Simulation summary

crystal  symmetry  case  method  surface energy [J/m2]
Mg7In8CrF40  P-1  (122) surface  r2SCAN meta-GGA  0.6